DFT results

| Formula | Case | Method | Remark | Result |
|---|---|---|---|---|
| amorphous SiO2 with 4.1×10¹⁴ OH/cm² | reaction O-H* + MoO2Cl2 → O-MoO2Cl* + HCl at a full inhibitor layer of aniline (bound by aniline + OH* → C6H6N* + H2O; 3.4 per nm²), less one molecule per cell,, 1.45 nm² cell | optB88-vdW//r2SCAN+rVV10 | not checked against measurements; one patch of a glass that a learned potential made; the slab has a lower form | transition-state level, with the zero of energy at the separated reactants 0.14 eV; activation energy Ea referenced to the adsorbed state 0.95 eV; reaction energy to the adsorbed products, relative to the separated reactants -0.26 eV; E(separated products) − E(separated reactants) 0.02 eV |
| a-Si3N4 with 4.3 NH2/nm² and 4.3 NH/nm² | reaction Mo(CO)6 → Mo(CO)5* + CO at a full inhibitor layer of acetylacetone (enol) (bound by Hacac + NH2* → C5H7O2* + NH3; 3.4 per nm²), 1.16 nm² cell | rev-vdW-DF2//r2SCAN+rVV10 | not checked against measurements; from a constrained structure, not a true saddle; its edge-sharing tetrahedra may be unusually reactive; one patch of a glass that a learned potential made; the slab has a lower form | transition-state level, with the zero of energy at the separated reactants 5.76 eV; activation energy Ea referenced to the adsorbed state 6.19 eV; ΔE‡ shift of the TS level by the inhibitor (inhibited − uninhibited, best site on each) 5.10 eV |
| bare Cu(111) | reaction Ru(EtCp)2 → C14H17Ru* + H* (by C-H scission; Ru(EtCp)2 = bis(ethylcyclopentadienyl)ruthenium) at a full inhibitor layer of benzotriazole (bound by benzotriazole → C6H4N3* + ½ H2; 4.7 per nm²), less one molecule per cell,, 1.48 nm² cell | rev-vdW-DF2//r2SCAN+rVV10 | not checked against measurements; the inhibitors move aside, over an unknown barrier | transition-state level, with the zero of energy at the separated reactants 2.23 eV; activation energy Ea referenced to the adsorbed state 2.78 eV; ΔE‡ shift of the TS level by the inhibitor (inhibited − uninhibited, best site on each) 1.89 eV; reaction energy to the adsorbed products, relative to the separated reactants 1.75 eV |
| amorphous Al2O3 with 7.2 OH per nm² | reaction [C2H3O2]* + MoCl5 → Cl* + [C2H3O2]MoCl4* at a full inhibitor layer of acetic acid (bound by AcOH + OH* → C2H3O2* + H2O; 5.4 per nm²), 1.11 nm² cell | HSE06-D3(BJ)//r2SCAN+rVV10 | not checked against measurements; an unconfirmed saddle; one patch of a glass that a learned potential made; other bonds change too; the reference layer relaxed to a lower form; the slab has a lower form | transition-state level, with the zero of energy at the separated reactants 1.04 eV; activation energy Ea referenced to the adsorbed state 2.26 eV |
| a-HfO2 | reaction Hf-O + NH3 → Hf-NH2 + H-O of one molecule with one Hf-O bond, at one 2.2 Å bond picked as typical, with the attacked Hf bonded to 6 O, and the leaving O to 4 Hf at angles of 99°, 102° and 105° to the bond | PBE0-D3(BJ) on r2SCAN+rVV10 geometries | barely checked against measurements; a learned potential made the glass; other bonds change too; probably about 0.2 eV too low, to judge by coupled cluster on molecules; the search is unsure in glasses with a metal; the attacked bond doesn't fully break | transition-state energy relative to the gas-phase molecule and pristine glass 2.64 eV |
| pristine Mo(110) | reaction MoO2(acac)2 → MoO(acac)2* + O* (MoO2(acac)2 = bis(acetylacetonato)dioxomolybdenum) at a full inhibitor layer of bis(dimethylamino)dimethylsilane (bound by SiMe2(NMe2)2 → SiC6H17N2* + ½ H2; 2.0 per nm²), 1.54 nm² cell | r2SCAN+rVV10 | not checked against measurements; from a constrained structure, not a true saddle; the inhibitors move aside, over an unknown barrier; the top may be a constrained point on the way into the layer | transition-state level, with the zero of energy at the separated reactants -0.10 eV; ΔE‡ shift of the TS level by the inhibitor (inhibited − uninhibited, best site on each) 6.25 eV |
| pristine Ru(0001) | reaction [C6H17NSi2]H* + Hf(NMe2)4 → [C6H17NSi2]Hf(NMe2)3* + HNMe2 (Hf(NMe2)4 = tetrakis(dimethylamido)hafnium) at a full inhibitor layer of hexamethyldisilazane (bound by SiMe3(NHSiMe3) → Si2C6H18N* + ½ H2; 1.9 per nm²), 1.57 nm² cell | rev-vdW-DF2//r2SCAN+rVV10 | not checked against measurements; other bonds change too | transition-state level, with the zero of energy at the separated reactants 0.00 eV; activation energy Ea referenced to the adsorbed state 0.53 eV; reaction energy to the adsorbed products, relative to the separated reactants -0.81 eV; E(separated products) − E(separated reactants) -0.20 eV |
| pristine W(110) | reaction MoCl5 → MoCl4* + Cl* at a full inhibitor layer of 2,2,6,6-tetramethyl-3,5-heptanedione (enol) (bound by Hthd → C11H19O2* + ½ H2; 1.3 per nm²), less one molecule per cell,, 1.48 nm² cell | r2SCAN+rVV10 | not checked against measurements; an unconfirmed saddle | transition-state level, with the zero of energy at the separated reactants -6.91 eV; ΔE‡ shift of the TS level by the inhibitor (inhibited − uninhibited, best site on each) -0.15 eV |